Simulation summary

Q: What does DFT-HSE06 give for Hf at the Sc position (Hf_Sc) in ScCu5Sn2 (#123) (1 out of 4)?
A: The substitution energy E_sub is 0.7 eV.